First-principles data

r2SCAN+U predicts that CsV3F9 (P6/mmm) has a DOS at EF of 0.28 per eV per atom. r2SCAN gives Sc2RuAu (P4/mmm) a DOS at EF of 0.52 per eV per atom. r2SCAN gives CaMg2Ni2 (I4/mmm) a DOS at EF of 0.46 per eV per atom. r2SCAN gives Ce3NiSiS7 (P63) a DOS at EF of 0.39 per eV per atom.